Calculated properties

## HfSSe (No. 156), +2% axial strain along [112̄0] at fixed cross-section
PET-OMAD-S+D3(BJ) (machine-learned potential) results
elastic strain energy: 3.151 meV per atom
σ (uniaxial, tension positive): 2.376 GPa

## Co5Ag6Cu (P3m1), -3.6% biaxial strain in the (10-10) plane
EAM (force field) results
elastic strain energy: 24.57 meV per atom
mean biaxial stress (tension positive): -7.760 GPa

## In₇N₂P₃As₂ (No. 8), -1.5% equibiaxial strain in (010)
PBEsol results
elastic strain energy: 4.574 meV per atom
mean biaxial stress (tension positive): -2.104 GPa

## altaite (lead monotelluride), +2% strain applied along the [001] axis
optB88-vdW results
elastic strain energy: 4.179 meV per atom
σ (uniaxial, tension positive): 1.741 GPa

## intermetallic CoPt₂Ni (No. 156), -1.5% equibiaxial strain in (0001)
PET-OMat-S (machine-learned potential) results
elastic strain energy: 8.136 meV per atom
mean biaxial stress (tension positive): -6.652 GPa

## PbSiN₂ (No. 156), -0.5% equibiaxial strain in (0001)
MACE-MPA-0+D3(BJ) (machine-learned potential) results
elastic strain energy: 0.638 meV per atom
mean biaxial stress (tension positive): -1.307 GPa

## WTe2, sheet, +1% biaxial strain in its plane
r2SCAN results
elastic strain energy: 2.476 meV per atom
average in-plane stress (tensile positive): 1.093 N/m

## intermetallic Au₂AgSn (No. 187), -2% equibiaxial strain in (0001)
LDA results
remark: doubtful
elastic strain energy: 2.360 meV per atom

## crednerite MnCuO₂, +1.5% axial strain along [010] at fixed cross-section
SevenNet-l3i5 (machine-learned potential) results
elastic strain energy: 1.665 meV per atom
σ (uniaxial, tension positive): 2.905 GPa

## WN2 (Fd-3m), +4.5% uniaxial strain along [001]
r2SCAN results
elastic strain energy: 9.946 meV per atom
σ (uniaxial, tension positive): 2.918 GPa

## TaNbO5 (Pmn21), +1% uniaxial strain along [010], other dimensions held
MACE-MPA-0 (machine-learned potential) results
elastic strain energy: 0.999 meV per atom
σ (uniaxial, tension positive): 2.124 GPa

## Al₂In₄As₅Sb (No. 8), -2% equibiaxial strain in (100)
PET-OMAD-S (machine-learned potential) results
elastic strain energy: 7.323 meV per atom
mean biaxial stress (tension positive): -2.154 GPa

## scandium indium nitride (ScInN₂) (No. 166), +2% equibiaxial strain in (112̄0)
PBEsol results
elastic strain energy: 11.78 meV per atom
mean biaxial stress (tension positive): 7.750 GPa

## cubic caesium hexafluoroaluminate, -1% strain applied along the [110] axis
PET-MAD-S 1.6 (machine-learned potential) results
elastic strain energy: 0.158 meV per atom
σ (uniaxial, tension positive): -0.254 GPa

## tin silicide (SnSi₃) (No. 115), applied [001]–[100] shear of +1.2%
PBEsol results
elastic strain energy: 0.530 meV per atom
shear stress σs: 0.619 GPa

## β-silver bismuth diselenide, +3.6% strain applied along the [112̄0] axis
MACE-MPA-0 (machine-learned potential) results
elastic strain energy: 4.924 meV per atom
σ (uniaxial, tension positive): 1.744 GPa

## CdZnSeTe (R3m), +1.5% uniaxial strain along [1-100]
Stillinger-Weber (force field) results
elastic strain energy: 1.306 meV per atom
σ (uniaxial, tension positive): 1.002 GPa

## SnSb₂S₂Te₂ (No. 160), -2.4% equibiaxial strain in (0001)
rev-vdW-DF2 results
elastic strain energy: 8.137 meV per atom
mean biaxial stress (tension positive): -1.954 GPa

## SiGe (Pmm2), +2.4% biaxial strain in the (001) plane
PBE results
elastic strain energy: 10.46 meV per atom
mean biaxial stress (tension positive): 3.137 GPa

## 3C-carborundum (No. 216), -2% equibiaxial strain in (111)
CHGNet 0.3.0 (machine-learned potential) results
elastic strain energy: 8.924 meV per atom
mean biaxial stress (tension positive): -7.788 GPa

## KRbH₄N₂ (No. 6), +0.75% strain applied along the [100] axis
r2SCAN results
elastic strain energy: 0.019 meV per atom
σ (uniaxial, tension positive): 0.198 GPa

## In₄Te₂SeS (No. 156), -1.5% equibiaxial strain in (0001)
PET-MAD-S 1.6+D3(BJ) (machine-learned potential) results
elastic strain energy: 3.444 meV per atom
mean biaxial stress (tension positive): -1.193 GPa

## B20 cobalt monosilicide (No. 198), (111)-plane biaxial strain: +2.4%, cell clamped out of plane
GFN1-xTB (tight binding) results
elastic strain energy: 16.43 meV per atom
mean biaxial stress (tension positive): 8.832 GPa

## intermetallic YCu₄Al₈ (No. 139), +1% equibiaxial strain in (100)
SevenNet-l3i5 (machine-learned potential) results
elastic strain energy: 1.520 meV per atom
mean biaxial stress (tension positive): 1.563 GPa